Formula & Space group & System & Functional & Remark & Calculated E$_g$ [eV] & experiment \\
\hline
Cu$_6$AsN & Fm$\bar{3}$m, #225 & - & AM05 & - & 0.76 & - \\
Hf4Au4InGa3 & P-43m & at 1 GPa & r2SCAN+D3(BJ) & - & 0.66 & - \\
AlPTe$_3$Se & P1, #1 & - & HSE06 & - & 1.09 & - \\
sodium lithium selenide NaLi$_3$Se$_2$ & P$\bar{4}$m2, #115 & lattice parameters set to NaLi$_3$S$_2$ values & LDA & - & 2.81 & - \\
rock salt YN & - & biaxially strained by +0.5% in the (001) plane & PBEsol & doubtful: the gap is so narrow that the bands may be crossed or inverted & 0.05 & unstrained YN (Fm-3m): band gap = 1.5 eV \\
CePdBi & P63/mmc & on the lattice of CePdSb & HISS & - & 0.00 & - \\
Ni-Au-Bi compound NiAuBi$_3$ & P2$_1$/m, #11 & +4.5% [010]/[001] shear strain & HISS & - & 0.00 & - \\
TaW2N3 & R32 & - & r²SCAN & - & 0.00 & - \\